| compound | space group | case | theory | remark | E_vac − E_F [eV] |
|---|---|---|---|---|---|
| (110)-oriented Sc₂NiAl surface | P4/mmm, tetragonal | 9.1 Å film | LDA | - | 3.88 |
| (100)-oriented LaCoNiP₂ surface | I4̄m2, tetragonal | 7.6 Å film | PBEsol | - | 3.82 |
| (100)-oriented Y₆SiTe₃S₂ surface | C2/m, monoclinic | 10.0 Å film | PBEsol | - | 2.72 |
| (110)-oriented Ti₂MoCu surface | Fm3̄m, cubic | 8.7 Å film | LDA | - | 4.60 |
| Pt₂Ag₅ | - | (100) surface slab, about 9 Å thick ({310} on the underlying cubic axes) | PBEsol | - | 5.07 |
| (110)-oriented SrMg₄ surface | I4/m, tetragonal | 20.3 Å film | r2SCAN+SOC | - | 3.77 |
| (001)-oriented MgIn₈ surface | I4/mmm, tetragonal | 4.9 Å film | r2SCAN+SOC | - | 4.27 |
| (112̄0)-oriented Mg₃Hf₂ surface | R3̄m, rhombohedral | 11.1 Å film | r2SCAN+SOC | - | 3.40 |
| (101̄1)-oriented Ir₃Cu₂ surface | R3̄m, rhombohedral | 4.6 Å film | BLYP | doubtful: the cells may differ in a second way, such as a distortion that only some of them made, so their differences needn't come from the stated change | 4.63 |
| Mg₄PtPdGe₂ | - | (112̄0) surface slab, about 9 Å thick, with Hg for the outermost Mg | MGGAC | - | 4.51 |
| AuCu5 | P-62m | (10-10) surface, 7.8 Å film | r2SCAN+SOC | - | 4.42 |
| (110)-oriented Nb₂RuTe₄ surface | C2/m, monoclinic | 10.6 Å film | GAM | - | 4.47 |
| (010)-oriented CoCuInBi surface | Pmc2₁, orthorhombic | 11.0 Å film | r2SCAN | - | 4.27 |
| (100)-oriented MnFe₂Co₃ surface | Cmmm, orthorhombic | 8.3 Å film | r2SCAN | - | 3.71 |
| IrCu | - | (100) surface slab, about 11 Å thick ({111} on the underlying cubic axes), with Ag for the outermost Cu | LDA | - | 5.44 |
| HfVGe | P4/nmm | (100) surface, 7.3 Å film | r2SCAN+SOC | - | 4.18 |
| (101̄0)-oriented HfNi₃Zn₂ surface | P3̄m1, trigonal | 3.6 Å film | PBEsol | - | 3.62 |
| (110)-oriented Zr₂VN₂ surface | C2/m, monoclinic | 8.2 Å film | r2SCAN+SOC | - | 2.90 |
| (112̄0)-oriented V₂Mn₃CoSi₂ surface | R3m, rhombohedral | 9.9 Å film | PBEsol | doubtful | 4.75 |
| (112̄0)-oriented MnNiSn surface | P6₃/mmc, hexagonal | 4.3 Å film | HSE06 | - | 4.37 |
| Pd₅SnTe₂ | I4/mmm, tetragonal | two-dimensional crystal, 2 layers | HISS | doubtful | 4.79 |
| Ru5PdGa6 | Immm | (001) surface, 6.4 Å film | HSE06 | - | 4.77 |
| (001)-oriented CoNi₂ surface | I4₁/amd, tetragonal | 5.2 Å film | r2SCAN | - | 4.68 |
| (101)-oriented SrCa₂Au₃ surface | P4/mmm, tetragonal | 13.8 Å film | rev-vdW-DF2 | - | 3.33 |